Computed values

[transition-state theory on optB88-vdW//r2SCAN+rVV10 (no better than guessing on published processes)] bare W(110) versus amorphous Si3N4 with 4.3 NH2 and 4.3 NH per nm², initial uptake of HfCl4 after the inhibitor thiophene (100 Pa; a layer with a one-molecule gap in each cell wherever it stays), precursor at 10 Pa (remark: r2SCAN+rVV10 missed its lab check on sticking probabilities; first steps on ideal surfaces, not a film's selectivity; one patch of a glass that a learned potential made; the limits are for a further step that takes 1 s or no time; the slab has a lower form; this approach missed its lab check on selectivity; uptake on Si3N4 may be too high; uptake on W(110) may be too high): lower bound on the uptake rate on W(110) relative to that on Si3N4 at 350 °C, as log10 = -3.6, upper estimate of log10 of the uptake rate on W(110) relative to Si3N4 at 350 °C = 0.0